Relaxed structures from a DFT study of C on Al's site in InAl3As4 (P-43m)

They can include metastable forms and reference structures, such as a clean host or a free molecule. Learned potentials proposed many of the starting structures, and made any amorphous part.

A periodic cell (Al17As24CIn6, charge +1), relaxed in r2SCAN with forces of up to 0.14 eV/Å left:
48
Lattice="-5.7807 -5.7807 5.7807 -5.7807 5.7807 5.7807 -5.7807 0 -11.5614" pbc="T T T"
Al -8.589 0.078 -8.736
As -7.05 1.724 -7.479
In -5.748 0.063 -5.839
Al -8.598 2.966 -5.813
In -11.59 -5.72 -5.728
Al -8.745 -2.815 -5.747
In -11.518 -0.055 -5.745
As -7.277 -1.459 -4.327
As -10.026 1.533 -4.326
As -10.291 -4.062 -4.086
As -12.834 -1.679 -4.082
Al -8.745 -0.046 -2.954
C -11.566 -2.872 -2.891
Al -2.893 -0.004 -2.889
Al -11.564 2.9 -2.889
Al -14.384 -0.048 -2.827
Al -5.821 2.88 -2.844
As -10.295 -1.68 -1.701
As -7.277 -4.267 -1.505
As -15.847 -1.466 -1.456
As -4.272 -1.53 -1.521
As -7.349 1.439 -1.503
As -13.104 1.533 -1.453
As -10.054 4.261 -1.49
Al -8.743 -2.932 -0.058
In -11.603 -0.049 -0.038
In -5.782 -0.022 -0.014
Al -8.673 2.858 0.017
As -7.317 -1.533 1.449
As -10.078 -4.26 1.525
As -10.061 1.439 1.481
As -4.29 1.513 1.506
As -7.293 4.254 1.523
As -13.109 -1.442 1.56
Al -5.748 -2.898 2.844
Al -11.562 2.883 2.845
Al -8.673 -0.049 2.893
Al -5.787 2.881 2.937
Al -14.534 0.077 2.952
As -4.229 -1.445 4.217
As -7.266 -4.263 4.258
As -10.03 -1.539 4.33
As -7.285 1.436 4.309
Al -8.605 -2.936 5.838
In -11.559 -0.021 5.794
Al -8.674 2.859 5.767
As -9.998 1.443 7.289
As -7.287 4.261 7.269

A periodic cell (Al17As24CIn6, charge -1), relaxed in r2SCAN with forces of up to 0.23 eV/Å left:
48
Lattice="-5.7807 -5.7807 5.7807 -5.7807 5.7807 5.7807 -5.7807 0 -11.5614" pbc="T T T"
Al -8.617 0.053 -8.659
As -7.146 1.649 -7.452
As -10.024 -1.505 -7.298
As -10.062 4.29 -7.253
In -5.788 0.063 -5.87
Al -8.617 2.867 -5.839
In -11.535 -5.718 -5.716
Al -8.706 -2.91 -5.737
In -11.562 -0.1 -5.71
As -7.259 -1.486 -4.321
As -10.031 1.489 -4.298
As -10.184 -4.133 -4.131
As -12.946 -1.663 -4.129
C -11.564 -2.9 -2.898
Al -14.398 -0.069 -2.897
Al -8.707 -0.066 -2.896
Al -2.885 0.009 -2.898
Al -11.556 2.877 -2.899
As -10.162 -1.664 -1.672
As -7.277 -4.274 -1.524
As -4.263 -1.522 -1.52
As -13.074 1.489 -1.496
As -7.295 1.477 -1.523
As -10.043 4.276 -1.524
Al -8.709 -2.869 -0.072
In -11.531 -0.095 -0.092
In -5.776 -0.008 -0.008
Al -8.667 2.876 -0.016
As -10.053 -4.269 1.48
As -13.079 -1.497 1.491
As -7.292 -1.517 1.485
As -1.503 -1.503 1.504
As -10.057 1.462 1.459
As -4.278 1.505 1.51
As -7.283 4.261 1.508
Al -11.551 2.879 2.847
Al -11.565 -2.891 2.877
Al -5.764 -2.896 2.886
Al -8.665 -0.009 2.885
Al -14.492 0.053 2.857
Al -5.778 2.88 2.925
As -7.278 -4.27 4.284
As -10.037 -1.522 4.281
As -7.271 1.458 4.313
Al -8.623 -2.877 5.84
In -11.552 -0.008 5.769
Al -8.662 2.873 5.785
As -10.03 1.47 7.291

A periodic cell (Al17As24CIn6, charge -3), relaxed in r2SCAN with forces of up to 0.17 eV/Å left:
48
Lattice="-5.7807 -5.7807 5.7807 -5.7807 5.7807 5.7807 -5.7807 0 -11.5614" pbc="T T T"
Al -8.668 -0.025 -8.663
As -7.374 1.664 -7.392
As -10.014 -1.547 -7.226
As -10.073 4.253 -7.219
In -5.715 0.147 -5.91
In -11.47 -5.711 -5.698
Al -8.574 -2.97 -5.741
Al -8.7 2.84 -5.685
In -11.491 -0.149 -5.551
As -7.207 -1.428 -4.343
As -13.032 4.275 -4.271
As -10.008 -4.203 -4.204
As -13.173 -1.648 -4.084
As -9.952 1.379 -4.094
Al -2.878 0.067 -2.97
Al -11.514 2.85 -2.882
Al -14.463 -0.008 -2.815
Al -8.687 -0.404 -2.505
C -12.518 -2.454 -2.43
As -10.643 -2.03 -2.044
As -7.236 -4.236 -1.579
As -4.227 -1.496 -1.564
As -7.218 1.5 -1.557
As -9.985 4.301 -1.555
As -12.985 1.455 -1.488
Al -8.708 -2.49 -0.452
In -11.314 -0.216 -0.227
In -5.781 -0.016 -0.025
Al -8.593 2.885 -0.05
As -9.915 -4.137 1.345
As -12.965 -1.512 1.435
As -9.976 1.459 1.428
As -7.275 -1.518 1.479
As -4.285 1.468 1.511
As -7.239 4.272 1.512
Al -11.489 -2.909 2.821
Al -14.364 0.012 2.769
Al -11.498 2.882 2.769
Al -5.781 -2.849 2.91
Al -8.596 0.003 2.883
Al -5.765 2.859 2.947
As -7.262 -4.286 4.292
As -10.016 -1.496 4.266
As -7.214 1.417 4.386
In -11.548 0.041 5.749
Al -8.682 -2.929 5.789
Al -8.64 2.899 5.776
As -10.049 1.535 7.305

A periodic cell (Al17As24CIn6, charge -2, atomic moments summing to 0.4 μB), relaxed in r2SCAN with forces of up to 0.43 eV/Å left:
48
Lattice="-5.7807 -5.7807 5.7807 -5.7807 5.7807 5.7807 -5.7807 0 -11.5614" pbc="T T T"
Al -8.625 0.014 -8.68
As -7.26 1.696 -7.417
As -9.993 -1.536 -7.267
In -5.745 0.097 -5.923
Al -8.63 -2.991 -5.755
Al -8.653 2.877 -5.787
In -11.513 -0.15 -5.643
As -7.238 -1.457 -4.369
As -13.026 4.285 -4.296
As -10.046 -4.204 -4.208
As -10 1.461 -4.248
As -13.053 -1.639 -4.068
Al -2.85 0.011 -2.92
Al -11.522 2.871 -2.912
Al -8.713 -0.161 -2.822
Al -14.432 -0.036 -2.845
C -12.402 -2.279 -2.273
As -10.338 -1.773 -1.79
As -7.251 -4.282 -1.569
As -9.993 4.285 -1.56
As -4.238 -1.521 -1.548
As -13.014 1.494 -1.525
As -7.273 1.477 -1.542
Al -8.714 -2.804 -0.19
In -11.49 -0.132 -0.137
In -5.78 -0.031 -0.033
Al -8.645 2.873 -0.029
In -17.227 0.056 0.057
As -9.982 -4.259 1.438
As -10.034 1.457 1.449
As -13.002 -1.544 1.487
As -7.288 -1.534 1.47
As -4.281 1.467 1.491
As -7.248 4.249 1.499
Al -14.414 0.016 2.758
Al -11.534 2.89 2.802
Al -11.511 -2.928 2.864
Al -5.757 -2.876 2.887
Al -8.636 -0.01 2.872
Al -5.774 2.837 2.923
As -7.244 -4.286 4.285
As -10.004 -1.528 4.276
As -4.302 4.247 4.288
As -7.245 1.412 4.351
Al -8.624 -2.924 5.823
In -11.536 0.007 5.753
Al -8.642 2.881 5.781
As -10.034 1.497 7.291

A periodic cell (Al17As24CIn6, atomic moments summing to 0.4 μB), relaxed in r2SCAN with forces of up to 0.20 eV/Å left:
48
Lattice="-5.7807 -5.7807 5.7807 -5.7807 5.7807 5.7807 -5.7807 0 -11.5614" pbc="T T T"
Al -8.601 0.073 -8.695
As -7.099 1.689 -7.458
As -10.019 -1.466 -7.321
In -5.771 0.064 -5.847
Al -8.607 2.922 -5.822
In -11.564 -5.716 -5.722
Al -8.736 -2.858 -5.736
In -11.544 -0.073 -5.725
As -7.277 -1.468 -4.319
As -10.034 1.516 -4.309
As -10.249 -4.092 -4.105
As -12.885 -1.67 -4.099
C -11.572 -2.886 -2.887
Al -14.388 -0.058 -2.859
Al -8.74 -0.058 -2.919
Al -2.893 0.005 -2.891
Al -11.564 2.895 -2.889
Al -5.808 2.889 -2.868
As -10.246 -1.67 -1.68
As -7.284 -4.267 -1.511
As -15.845 -1.475 -1.463
As -4.273 -1.521 -1.517
As -13.094 1.518 -1.47
As -7.33 1.457 -1.511
As -10.051 4.273 -1.502
Al -8.736 -2.896 -0.066
In -11.575 -0.065 -0.058
In -5.784 -0.01 -0.006
Al -8.675 2.868 0.005
As -10.069 -4.26 1.507
As -13.1 -1.461 1.534
As -7.307 -1.526 1.469
As -10.065 1.455 1.476
As -4.285 1.514 1.511
As -7.292 4.261 1.518
Al -5.759 -2.895 2.869
Al -8.671 -0.027 2.891
Al -14.524 0.075 2.907
Al -11.564 2.886 2.851
Al -5.785 2.884 2.933
As -7.278 -4.263 4.274
As -10.035 -1.526 4.312
As -7.281 1.451 4.314
Al -8.611 -2.9 5.847
In -11.56 -0.009 5.785
Al -8.672 2.87 5.779
As -10.015 1.459 7.294
As -7.288 4.275 7.278

A periodic cell (Al17As24CIn6, charge -1), relaxed in r2SCAN with forces of up to 0.18 eV/Å left:
48
Lattice="-5.7807 -5.7807 5.7807 -5.7807 5.7807 5.7807 -5.7807 0 -11.5614" pbc="T T T"
Al -8.554 0.109 -8.71
As -6.963 1.692 -7.461
As -10.008 -1.393 -7.293
Al -8.576 2.934 -5.87
In -5.808 0.015 -5.813
In -11.576 -5.687 -5.701
Al -8.755 -2.855 -5.726
As -10.024 1.493 -4.362
As -7.283 -1.524 -4.279
As -13.048 -1.578 -4.17
As -10.167 -4.167 -4.03
Al -8.763 -0.087 -2.935
Al -2.877 0.02 -2.873
Al -11.54 2.866 -2.899
Al -5.819 2.859 -2.896
C -10.835 -3.57 -2.21
As -10.169 -1.763 -1.603
As -7.27 -4.283 -1.495
As -4.283 -1.502 -1.521
As -15.853 -1.43 -1.472
As -7.348 1.442 -1.527
As -13.131 1.52 -1.494
As -10.059 4.251 -1.489
In -11.609 -0.09 -0.108
Al -8.697 -2.933 -0.008
In -5.784 0.008 0.007
Al -8.679 2.863 0.001
As -10.091 1.441 1.44
As -10.074 -4.298 1.519
As -13.087 -1.493 1.522
As -7.303 -1.5 1.494
As -4.272 1.543 1.499
As -7.291 4.269 1.514
Al -5.758 -2.826 2.901
Al -14.488 0.023 2.934
Al -8.696 -0.002 2.875
Al -11.56 2.857 2.867
Al -5.777 2.908 2.927
As -7.283 -4.219 4.292
As -10.091 -1.509 4.256
As -7.308 1.503 4.27
Al -8.659 -2.783 5.813
In -5.886 -0.055 5.832
In -11.558 -0.003 5.79
Al -8.688 2.896 5.767
As -10.08 1.541 7.282
As -7.279 4.264 7.279
Al -8.67 -0.003 8.596

A periodic cell (Al17As24CIn6, charge -2, atomic moments summing to 0.5 μB), relaxed in r2SCAN with forces of up to 0.21 eV/Å left:
48
Lattice="-5.7807 -5.7807 5.7807 -5.7807 5.7807 5.7807 -5.7807 0 -11.5614" pbc="T T T"
As -7.187 1.37 -7.545
As -10.051 -1.592 -7.207
Al -8.3 3.133 -6.254
In -5.658 0.011 -5.861
Al -8.614 -3.014 -5.739
In -11.483 -5.734 -5.623
In -11.459 -0.16 -5.487
As -9.88 1.574 -4.366
As -7.22 -1.473 -4.346
As -13.049 4.187 -4.291
As -10.051 -4.185 -4.143
As -13.157 -1.678 -3.959
Al -8.66 -0.016 -2.886
Al -2.854 -0.01 -2.885
Al -11.485 2.791 -2.936
C -12.912 -2.487 -2.164
As -10.057 -1.64 -1.688
As -9.971 4.223 -1.562
As -4.236 -1.546 -1.528
As -13 1.448 -1.509
As -7.215 1.484 -1.513
Al -8.646 -2.834 -0.109
In -11.39 -0.106 -0.106
In -5.765 -0.056 -0.009
Al -8.617 2.862 -0.014
As -12.964 -1.53 1.444
As -9.969 -4.269 1.468
As -7.27 -1.539 1.51
As -4.306 1.429 1.548
As -9.995 1.474 1.493
As -7.253 4.229 1.534
Al -14.41 -0.015 2.769
Al -11.532 2.873 2.833
Al -11.51 -2.918 2.861
Al -5.796 -2.91 2.941
Al -2.931 -0.145 2.855
Al -8.638 -0.034 2.912
Al -5.798 2.809 2.969
As -13.018 1.467 4.238
As -7.272 -4.315 4.346
As -10.01 -1.555 4.314
As -4.394 4.327 4.274
As -7.226 1.334 4.397
In -11.543 -0.027 5.781
Al -8.636 2.832 5.758
Al -8.664 -2.961 5.874
As -10.082 1.53 7.277
Al -8.749 0.034 8.709

A periodic cell (Al17As24CIn6, charge -2, atomic moments summing to 0.4 μB), relaxed in r2SCAN with forces of up to 0.41 eV/Å left:
48
Lattice="-5.7807 -5.7807 5.7807 -5.7807 5.7807 5.7807 -5.7807 0 -11.5614" pbc="T T T"
Al -8.646 -0.006 -8.616
As -7.237 1.637 -7.469
As -9.983 -1.566 -7.197
In -5.715 0.122 -5.891
Al -8.587 2.931 -5.779
In -11.474 -5.642 -5.591
Al -8.684 -2.979 -5.575
In -11.486 -0.137 -5.604
As -7.209 -1.41 -4.302
As -9.969 1.511 -4.246
As -13.026 4.285 -4.229
As -13.036 -1.687 -4.095
As -10.339 -3.968 -3.935
C -12.421 -3.507 -3.498
Al -5.74 -2.842 -2.893
Al -2.849 0.031 -2.856
Al -11.516 2.892 -2.852
Al -14.383 -0.029 -2.779
Al -8.611 -0.001 -2.791
As -10.016 -1.576 -1.582
As -7.225 -4.228 -1.47
As -4.214 -1.499 -1.461
As -7.217 1.551 -1.458
As -9.964 4.322 -1.53
As -15.843 -1.46 -1.399
As -13.022 1.518 -1.419
Al -8.623 -2.781 -0.002
In -11.411 -0.052 -0.038
In -5.743 0.012 0.041
Al -8.623 2.933 0.033
As -9.993 -4.233 1.51
As -13.014 -1.449 1.527
As -9.996 1.527 1.54
As -7.218 -1.488 1.573
As -4.273 1.498 1.579
As -7.231 4.288 1.569
Al -14.456 0.176 2.812
Al -11.522 -2.855 2.896
Al -5.731 -2.897 2.971
Al -8.617 0.02 2.95
Al -5.747 2.885 2.996
As -7.248 -4.279 4.338
As -10.009 -1.502 4.317
As -7.211 1.441 4.409
In -11.512 0.022 5.811
Al -8.615 2.882 5.848
Al -8.633 -2.918 5.869
As -9.991 1.49 7.365

A periodic cell (Al17As24CIn6, charge -3), relaxed in r2SCAN with forces of up to 0.16 eV/Å left:
48
Lattice="-5.7807 -5.7807 5.7807 -5.7807 5.7807 5.7807 -5.7807 0 -11.5614" pbc="T T T"
As -7.228 1.325 -7.506
As -10.076 -1.618 -7.186
Al -8.393 3.112 -6.26
In -5.632 0.013 -5.906
Al -8.61 -3.014 -5.733
In -11.537 -5.686 -5.582
In -11.494 -0.204 -5.407
As -7.18 -1.476 -4.357
As -9.862 1.591 -4.386
As -13.06 4.178 -4.277
As -10.041 -4.18 -4.118
As -13.229 -1.739 -3.912
Al -8.601 0.017 -2.908
Al -2.851 -0.002 -2.903
Al -11.465 2.792 -2.946
C -13.244 -2.608 -2.206
As -9.973 -1.593 -1.697
As -9.932 4.198 -1.576
As -4.216 -1.544 -1.531
As -12.99 1.455 -1.513
As -7.157 1.49 -1.523
Al -8.613 -2.813 -0.113
In -11.381 -0.121 -0.133
In -5.722 -0.046 0.007
Al -8.585 2.852 -0.033
As -9.956 -4.259 1.448
As -12.961 -1.53 1.413
As -7.242 -1.532 1.515
As -9.978 1.472 1.473
As -7.244 4.24 1.517
As -4.283 1.433 1.578
Al -11.492 -2.894 2.833
Al -14.387 -0.022 2.761
Al -11.509 2.875 2.822
Al -2.942 -0.185 2.905
Al -8.608 -0.011 2.909
Al -5.79 -2.921 2.953
Al -5.79 2.834 2.977
As -13.002 1.476 4.229
As -7.303 -4.3 4.342
As -10.009 -1.53 4.289
As -4.468 4.387 4.321
As -7.191 1.344 4.39
Al -8.613 2.822 5.747
In -11.533 -0.012 5.775
Al -8.685 -2.941 5.864
As -10.067 1.532 7.281
Al -8.76 0.019 8.739

A periodic cell (Al17As24CIn6, charge -1), relaxed in r2SCAN with forces of up to 0.18 eV/Å left:
48
Lattice="-5.7807 -5.7807 5.7807 -5.7807 5.7807 5.7807 -5.7807 0 -11.5614" pbc="T T T"
As -6.982 1.45 -7.578
As -10.014 -1.535 -7.281
Al -8.101 3.189 -6.31
Al -8.663 -3.006 -5.777
In -5.711 -0.049 -5.806
In -11.447 -0.103 -5.599
As -9.895 1.604 -4.423
As -7.306 -1.513 -4.319
As -13.018 4.209 -4.32
As -10.063 -4.199 -4.167
As -12.985 -1.61 -3.957
Al -8.839 -0.067 -2.987
Al -5.8 -2.894 -2.901
Al -2.844 -0.031 -2.853
Al -11.479 2.808 -2.949
Al -5.789 2.801 -2.848
C -12.381 -2.316 -2.094
As -10.401 -1.698 -1.654
As -7.291 -4.32 -1.522
As -4.257 -1.542 -1.508
As -7.356 1.377 -1.504
As -13.009 1.484 -1.516
As -9.994 4.22 -1.529
Al -8.806 -2.968 -0.096
In -5.797 -0.067 0
In -11.478 0.006 0.018
Al -8.642 2.852 0.01
In -17.197 0.005 0.097
As -7.367 -1.574 1.444
As -10.043 -4.338 1.537
As -12.969 -1.536 1.507
As -4.289 1.431 1.524
As -7.253 4.218 1.546
As -10.013 1.501 1.557
Al -2.838 -0.061 2.822
Al -14.448 -0.02 2.789
Al -5.801 -2.895 2.892
Al -8.675 -0.074 2.921
Al -5.767 2.805 2.954
As -7.229 -4.319 4.339
As -10.025 -1.594 4.36
As -7.25 1.349 4.356
In -11.557 -0.027 5.797
Al -8.639 2.84 5.755
Al -8.587 -2.964 5.913
As -10.067 1.524 7.267
Al -8.691 0.042 8.677
As -10.048 -1.501 10.011

A periodic cell (Al35As48CIn12, charge +1), relaxed in r2SCAN:
96
Lattice="5.7807 11.5614 5.7807 5.7807 5.7807 -11.5614 -5.7807 11.5614 -5.7807" pbc="T T T"
As 1.275 19.055 -15.644
Al 2.816 17.405 -14.388
As 4.206 24.583 -13.088
As 1.5 15.824 -13.049
In 0.01 11.586 -11.553
In 0.037 17.414 -11.607
In 5.784 17.37 -11.555
Al 2.823 20.198 -11.608
In 5.772 23.143 -11.567
In 5.745 5.858 -11.513
Al 2.963 8.64 -11.511
In 5.811 11.544 -11.516
Al 2.905 14.447 -11.541
As -1.472 15.882 -10.1
As 4.274 15.862 -10.056
As 4.242 21.616 -10.105
As 1.556 13.033 -10.022
As 1.508 18.863 -10.029
As 4.51 9.893 -9.869
Al 2.978 5.849 -8.735
Al -0.004 8.7 -8.662
C 5.782 8.691 -8.667
Al 8.59 11.516 -8.732
Al -2.907 11.575 -8.652
Al 0.008 14.463 -8.652
Al 5.782 14.488 -8.67
Al 2.9 17.354 -8.652
Al 5.788 20.25 -8.668
Al 2.897 23.117 -8.682
Al 5.787 26.006 -8.673
Al 2.962 11.518 -8.609
As 4.51 7.5 -7.479
As 7.049 9.893 -7.469
As 1.489 10.087 -7.27
As 4.27 13.116 -7.285
As 1.499 15.865 -7.267
As 7.29 15.861 -7.285
As 4.267 18.888 -7.28
As 1.511 21.638 -7.278
As 4.273 24.635 -7.298
As -1.574 13.112 -7.244
As 7.33 21.627 -7.235
Al 2.909 2.919 -5.797
In 0.021 5.809 -5.803
Al -2.899 8.701 -5.765
Al 2.965 8.755 -5.832
In 5.749 11.547 -5.831
In -0.022 11.605 -5.766
Al 8.661 14.445 -5.799
Al 2.888 14.485 -5.762
In 0.002 17.394 -5.773
In 5.784 17.375 -5.79
Al 2.885 20.259 -5.757
Al -2.966 14.533 -5.73
As 1.558 7.332 -4.338
As -1.557 10.127 -4.256
As 4.289 10.087 -4.257
As 7.292 13.039 -4.312
As 1.504 13.096 -4.27
As 10.067 15.822 -4.295
As -1.501 15.859 -4.281
As 4.291 15.871 -4.276
As 7.29 18.878 -4.266
As 4.276 21.65 -4.263
As 1.506 18.881 -4.239
Al 0.014 2.917 -2.912
Al -2.877 5.782 -2.88
Al 2.91 5.813 -2.919
Al 0.012 8.705 -2.902
Al 5.788 8.694 -2.873
Al 2.899 11.602 -2.885
Al 0.003 14.478 -2.889
Al 5.821 14.484 -2.916
Al 2.9 17.362 -2.878
Al -0.04 20.245 -2.867
As 1.506 4.318 -1.534
As -1.486 7.278 -1.488
As 4.266 7.317 -1.513
As 1.509 10.094 -1.511
As -1.508 13.094 -1.511
As 4.3 13.112 -1.518
As 1.505 15.858 -1.504
As 7.355 15.909 -1.534
As 4.271 18.887 -1.499
As 1.469 21.663 -1.455
Al 2.895 8.706 -0.008
In 5.79 11.596 0.002
Al 2.909 14.482 -0.008
As 1.504 7.333 1.502
As 4.276 10.085 1.5
As 1.518 13.104 1.499
As 7.311 13.099 1.503
As 4.296 15.869 1.492
As 1.516 18.85 1.511
Al 2.884 11.578 2.879
As 4.28 13.095 4.244

A periodic cell (Al35As48CIn12, charge -1), relaxed in r2SCAN with forces of up to 0.10 eV/Å left:
96
Lattice="5.7807 11.5614 5.7807 5.7807 5.7807 -11.5614 -5.7807 11.5614 -5.7807" pbc="T T T"
In 0.038 17.426 -17.262
As 1.405 19.002 -15.691
Al 2.844 17.383 -14.477
Al 2.896 11.55 -14.434
Al 0.002 14.458 -14.45
As 1.499 15.85 -13.067
As 4.242 24.615 -13.078
As 4.285 13.034 -13.032
In 0.013 11.576 -11.561
Al 2.884 14.445 -11.567
Al -2.883 14.458 -11.558
In -0.037 17.42 -11.637
Al 2.838 20.239 -11.62
In 5.768 23.136 -11.555
Al 2.944 8.679 -11.495
In 5.763 11.491 -11.481
As 4.28 15.833 -10.065
As -1.478 15.856 -10.084
As 1.507 18.844 -10.065
As 4.257 21.602 -10.079
As 1.54 13.047 -10.038
As 7.293 13.058 -10.046
As 7.293 24.623 -10.043
As 4.406 9.913 -9.898
C 5.779 8.649 -8.662
Al 0 8.672 -8.667
Al 2.941 11.496 -8.676
Al 8.625 11.496 -8.658
Al -2.892 11.553 -8.654
Al 0.001 14.445 -8.68
Al 5.784 14.445 -8.671
Al 2.888 17.334 -8.681
Al 8.68 17.34 -8.654
Al 0.003 20.228 -8.682
Al 5.784 20.235 -8.669
Al 2.893 23.111 -8.68
Al 2.94 5.824 -8.644
As 4.374 7.441 -7.43
As 7.162 9.918 -7.436
As 1.499 10.053 -7.28
As -1.534 13.088 -7.281
As 4.272 13.064 -7.295
As 1.501 15.838 -7.285
As 7.286 15.835 -7.277
As 4.267 18.85 -7.293
As 10.059 18.855 -7.274
As 1.502 21.616 -7.282
As 7.305 21.603 -7.26
As 4.269 24.628 -7.294
In 5.805 11.497 -5.858
In 0.017 5.785 -5.785
Al 2.932 8.649 -5.829
Al -2.892 8.675 -5.77
In -0.018 11.563 -5.788
Al 2.89 14.44 -5.784
Al 8.679 14.45 -5.768
In -0.003 17.348 -5.773
In 5.786 17.355 -5.776
Al 2.891 20.233 -5.773
Al -2.936 14.431 -5.729
As 1.53 7.293 -4.288
As -1.514 10.059 -4.263
As 4.283 10.052 -4.292
As 7.283 13.034 -4.302
As 1.506 13.059 -4.273
As -1.501 15.83 -4.277
As 4.279 15.832 -4.281
As 10.064 15.852 -4.275
As 7.293 18.849 -4.259
As 1.508 18.855 -4.256
As 4.279 21.625 -4.277
Al 0.006 2.892 -2.879
Al 2.892 5.765 -2.897
Al -0.004 8.649 -2.884
Al 2.895 11.541 -2.9
Al 0.002 14.447 -2.89
Al 5.797 14.439 -2.904
Al 2.894 17.331 -2.884
Al -0.006 20.237 -2.863
As 1.506 4.276 -1.494
As 4.271 7.287 -1.516
As 1.503 10.047 -1.502
As -1.514 13.069 -1.519
As 4.271 13.068 -1.518
As 1.501 15.838 -1.494
As 7.302 15.84 -1.516
As 4.269 18.85 -1.504
As 1.487 21.64 -1.468
Al 2.89 8.661 0.006
In -0.003 11.572 -0.007
In 5.783 11.572 0.003
Al 2.898 14.451 0.004
As 4.279 10.057 1.508
As 1.516 13.066 1.513
As 7.296 13.069 1.514
As 4.287 15.84 1.504

A periodic cell (Al35As48CIn12, charge -3), relaxed in r2SCAN:
96
Lattice="5.7807 11.5614 5.7807 5.7807 5.7807 -11.5614 -5.7807 11.5614 -5.7807" pbc="T T T"
In 0.105 17.419 -17.231
As 1.42 18.991 -15.674
Al 2.928 11.546 -14.375
Al 0.004 14.466 -14.422
Al 2.903 23.062 -14.345
As 1.537 15.847 -13.073
As 4.259 18.855 -13.058
As 4.346 12.966 -12.946
Al 2.915 14.444 -11.592
In 0.034 17.449 -11.646
Al 2.887 20.349 -11.612
Al 2.875 8.611 -11.452
In -0.002 11.572 -11.541
In 5.791 23.145 -11.511
In 5.758 11.344 -11.269
As 1.474 13.139 -10.069
As 4.287 15.838 -10.063
As -1.523 15.937 -10.094
As 1.538 18.901 -10.072
As 7.329 13.044 -9.998
As 7.302 18.844 -10.023
As 4.299 21.623 -10.01
As 7.313 24.617 -9.989
As 4.098 9.85 -9.694
Al 5.772 14.419 -8.67
Al -0.05 14.51 -8.699
Al 2.876 17.346 -8.702
Al 2.881 23.135 -8.667
Al -2.892 11.558 -8.637
Al 2.746 11.59 -8.632
Al 8.685 17.333 -8.623
Al 5.804 20.238 -8.63
C 4.06 9.024 -7.966
As 4.193 7.17 -7.468
As 7.258 9.934 -7.418
As 1.273 10.167 -7.269
As 4.256 13.041 -7.281
As -1.547 13.128 -7.295
As 1.499 15.843 -7.296
As 7.269 15.818 -7.27
As 4.255 18.844 -7.294
As 1.474 21.622 -7.297
As 4.26 24.64 -7.268
As 10.059 18.832 -7.223
As 7.312 21.595 -7.215
Al 3.116 8.962 -6.237
In 5.874 11.467 -5.891
Al 2.873 14.419 -5.791
Al 8.685 14.42 -5.78
In -0.022 17.336 -5.782
In 5.735 17.315 -5.776
Al 2.864 20.234 -5.793
Al 2.886 2.905 -5.747
In 0.068 5.845 -5.704
Al -2.88 8.667 -5.734
In -0.153 11.603 -5.701
Al -2.955 14.384 -5.713
As 1.616 7.432 -4.351
As 4.285 10.079 -4.329
As 1.482 13.059 -4.261
As 7.268 13.053 -4.291
As -1.509 15.832 -4.277
As 4.239 15.804 -4.264
As 10.076 15.8 -4.318
As 1.505 18.84 -4.271
As 4.242 21.615 -4.286
As -1.52 10.005 -4.175
As 7.211 18.793 -4.235
Al -2.941 11.614 -2.953
Al 2.804 5.826 -2.911
Al 0.03 8.562 -2.854
Al 5.747 8.676 -2.929
Al 2.879 11.514 -2.914
Al -0.019 14.45 -2.878
Al 5.756 14.403 -2.885
Al 8.595 17.203 -2.941
Al 2.875 17.321 -2.866
Al 0.028 20.248 -2.866
Al 5.718 20.224 -2.864
Al -0.008 2.904 -2.821
As 1.505 4.283 -1.456
As 4.258 7.29 -1.512
As 1.502 10.031 -1.487
As 4.23 13.043 -1.502
As 1.487 15.831 -1.473
As 7.222 15.783 -1.473
As 4.249 18.817 -1.47
As -1.466 18.856 -1.504
As 1.511 21.621 -1.46
Al 2.884 8.649 0.029
In 0.006 11.581 -0.01
In 5.78 11.58 0.019
Al 2.898 14.46 0.031
As 4.283 10.058 1.524
As 7.28 13.079 1.549
As 4.296 15.848 1.526
